DFT results

clean (110) surface of tungsten, HfCl4 adsorbed on a full inhibitor layer of FC6H4NH2 (bound by FC6H4NH2 → C6H5NF* + ½ H2; 2.7 per nm²), less one molecule per cell,, 1.48 nm² surface unit cell, gas-phase pressure of 10 Pa by transition-state theory on rev-vdW-DF2//r²SCAN+rVV10 (remark: not checked against measurements; with estimated vibrations) => log10(equilibrium coverage) of the molecularly adsorbed species at 250 °C, as a fraction of sites and with reactions neglected 0.0
clean (0001) surface of ruthenium, tetrakis(dimethylamido)hafnium adsorbed on a full inhibitor layer of 1-hexene (bound by BuCHCH2 → C6H11* + ½ H2; 4.4 per nm²), 1.57 nm² surface unit cell, gas-phase pressure of 10 Pa by transition-state theory on optB88-vdW//r²SCAN+rVV10 (remark: not checked against measurements; with estimated vibrations) => log10(equilibrium coverage) of the molecularly adsorbed species at 250 °C, as a fraction of sites and with reactions neglected -6.9
amorphous HfO2 with 6.7 OH per nm², tetrakis(dimethylamido)hafnium adsorbed on a full inhibitor layer of butyltrihydroxysilane (bound by Si(nBu)(OH)3 + OH* → SiC4H11O3* + H2O; 4.2 per nm²), 1.19 nm² cell, gas at 10 Pa by transition-state theory on optB88-vdW//r²SCAN+rVV10 (remark: not checked against measurements; one patch of a glass that a learned potential made; the reference layer relaxed to a lower form; with estimated vibrations) => log10(equilibrium coverage) of the molecularly adsorbed species at 250 °C, as a fraction of sites and with reactions neglected -6.5
clean TiN(100), trimethylgallium adsorbed on a full inhibitor layer of butanethiol (bound by BuSH → C4H9S* + ½ H2; 5.6 per nm²), 1.78 nm² surface unit cell, gas-phase pressure of 10 Pa by transition-state theory on rev-vdW-DF2//r²SCAN+rVV10 (remark: not checked against measurements; its electronic state is in doubt; the reference layer relaxed to a lower form; with estimated vibrations) => log10(equilibrium coverage) of the molecularly adsorbed species at 250 °C, as a fraction of sites and with reactions neglected -9.7
amorphous SiO2 surface bearing 4.1 OH groups per nm², HfCl4 adsorbed on a full inhibitor layer of (dimethylamino)dimethyl(octyl)silane (bound by SiMe2(nOct)(NMe2) + H* → SiC10H23* + C2H7N; 2.8 per nm²), 1.45 nm² surface unit cell, gas-phase pressure of 10 Pa by transition-state theory on r²SCAN+rVV10 (remark: not checked against measurements; one patch of a glass that a learned potential made; the slab has a lower form; with estimated vibrations) => log10(equilibrium coverage) of the molecularly adsorbed species at 250 °C, as a fraction of sites and with reactions neglected -7.1